Simulation summary

According to GGA-PBEsol, wurtzite-type AlN containing O at 6.25% of anion sites and charge-balancing cation vacancies at 2.08% of cation sites ((0001) film at +2% biaxial strain, Al47N45O3 cell, single domain) (remark: not checked against measurements) has a piezoelectric constant e33 of 2.00 C m⁻², a piezoelectric constant e31 of -0.63 C m⁻², a piezoelectric constant e15 of -0.22 C m⁻² and an effective thin-film piezoelectric coefficient e31,f of -1.37 C m⁻².
According to r²SCAN+rVV10, a surface Si atom (bonded to 5 O; 2.0 Å below the adsorbate-free surface's top heavy atom) beside reacted SiHCl3 (split into Cl3Si (on O) and H (on Si)) on dried amorphous SiO2, with strained, exposed Si and 1.4 free OH per nm² (coverage 0.69 per nm²) (remark: one small patch, and a learned potential made the glass; the surface is metastable, as it has a lower form; other products may be lower) has a length of the shortest silicon–oxygen bond of 1.67 Å and a maximum Si–O bond length of 2.02 Å.
According to ωB97M-V/SMD//B3LYP-D4, the aqueous cleavage of the Si-O bond of SiF3-OSi(OH)2F (a cluster model of SiO2) by water (3 further explicit waters, in pure water, associative path) (remark: this method missed its lab check) has a gas-phase electronic term ΔE‡_gas of the Gibbs energy of activation at 25 °C of 13.3 kJ mol⁻¹, a continuum solvation component of the Gibbs free energy barrier at 25 °C of 15.6 kJ mol⁻¹, a zero-point correction to the Gibbs free energy barrier at 25 °C of -5.9 kJ mol⁻¹, a ΔH‡_thermal (25 °C, excl. ZPE) of -1.0 kJ mol⁻¹ and an entropic barrier −TΔS‡ at 25 °C of 0.7 kJ mol⁻¹.
According to ωB97X-D3(BJ), the reactant complex of the gas-phase protolysis SiH3N(CH3)2 + HCl → SiH3Cl + HN(CH3)2 (singlet) has an interatomic distance R(Si-N) for the bond cleaved during the reaction of 1.75 Å, a Si-N MBO (bond broken on reaction) of 0.99, an interatomic distance R(H-Cl) for the bond cleaved during the reaction of 1.35 Å, a H-Cl MBO (bond broken on reaction) of 0.85, a Si-Cl internuclear distance for the bond formed in going from reactants to products of 3.91 Å and a bond order (Mayer) of the Si–Cl bond formed on going from reactants to products of 0.02.
At the r²SCAN+rVV10 level, aniline adsorbed on Si(100)-(2×1), with one Cl on each dimer atom (1.18 nm² cell) shows an adsorption-induced dipole moment per cell, positive if its positive end points away from the surface of -0.16 e Å, a ZPE correction to E_ads of 0.02 eV and a harmonic ΔS of adsorption at 250 °C and 1 bar of -155 J/(mol K).
At the transition-state theory on r²SCAN+rVV10 level, MoO2Cl2 adsorbed on a full inhibitor layer of aniline (bound by aniline → C6H6N* + ½ H2; 1.9 per nm²) on bare Ru(0001) surface (at a gas pressure of 10 Pa, in a 1.57 nm² simulation cell) (remark: not checked against measurements; with estimated vibrations) shows a base-10 logarithm of the equilibrium fractional coverage of the intact adsorbate at 400 °C, without reactions of 0.0.
At the r²SCAN+rVV10 level, non-polar orthorhombic (Pbcn) HfO2 with Sc on 6.25% of the cation sites and Ta on 6.25% of the cation sites (stress-free, one quasi-random Hf28Sc2Ta2O64 cell) (remark: not checked against measurements) shows a shortest edge length of the pseudo-cubic unit cell of 4.885 Å, an intermediate pseudocubic lattice parameter of 5.196 Å and a longest pseudocubic lattice constant of 5.710 Å.
According to LDA, layered hexagonal phase of AlN with a scandium cation fraction of 41.7%, constrained to stay flat (epitaxially strained to the (0001) plane of the wurtzite phase at 0% biaxial strain, single Al28Sc20N48 SQS) (remark: not checked against measurements) has a unit-cell parameter a of 3.302 Å and a cell parameter c of 4.394 Å.